First-principles data

r²SCAN run on In2PdPt2Zr3Mg (Amm2) finished: average DOS within approximately ±0.2 eV of the Fermi level = 0.405 states/eV per atom
LDA run on Ag4Au, (001) film, about 10 Å thick ({100} on the underlying cubic axes) finished: average DOS within approximately ±0.2 eV of the Fermi level = 0.241 states/eV per atom
GGA-PBEsol run on NiNbSi2 (P4/nmm), (100) facet, 7.1 Å film finished: average DOS within approximately ±0.2 eV of the Fermi level = 0.767 states/eV per atom, largest single-site spin moment (m_max) = 0.000 μ_B
GGA-PBEsol run on URu2Si2 (I4/mmm) (remark: not the ground state) finished: average DOS within approximately ±0.2 eV of the Fermi level = 1.180 states/eV per atom, spin polarization near the Fermi level = 52.07 %, largest single-site spin moment (m_max) = 1.531 μ_B; vs experiment: ordered moment = 0.03 μB (CeCu2Si2 type, for U)
r²SCAN run on CoNi2Ga6 (P-3m1), (10-10) surface, 3.5 Å film finished: average DOS within approximately ±0.2 eV of the Fermi level = 0.509 states/eV per atom
GGA-PBEsol run on CoMo2B2, (100) film, about 11 Å thick finished: average DOS within approximately ±0.2 eV of the Fermi level = 0.709 states/eV per atom
r²SCAN+SOC run on Al2ZnAu2La (P-3m1), (11-20) facet, 6.6 Å film finished: average DOS within approximately ±0.2 eV of the Fermi level = 0.576 states/eV per atom
HSE run on Ca3La4 (I4/mmm), (101) surface, 3.7 Å film (remark: doubtful: the cells may differ in a second way, such as a distortion that only some of them made, so their differences needn't come from the stated change) finished: average DOS within approximately ±0.2 eV of the Fermi level = 1.050 states/eV per atom
sX-LDA run on PbAgPr (P63mc) (remark: not the ground state) finished: average DOS within approximately ±0.2 eV of the Fermi level = 0.157 states/eV per atom, spin polarization near the Fermi level = 39.25 %, largest single-site spin moment (m_max) = 1.936 μ_B
GGA-PBEsol run on B11 TiAu (P4/nmm), (100) surface, 5.0 Å film finished: average DOS within approximately ±0.2 eV of the Fermi level = 1.459 states/eV per atom
r²SCAN+SOC run on AlZr4As (P4/mcc), (101) facet, 4.2 Å film finished: average DOS within approximately ±0.2 eV of the Fermi level = 1.174 states/eV per atom
optB88-vdW run on Al3IrHf3Si2 (P-62m), (10-10) facet, 17.0 Å film finished: average DOS within approximately ±0.2 eV of the Fermi level = 0.577 states/eV per atom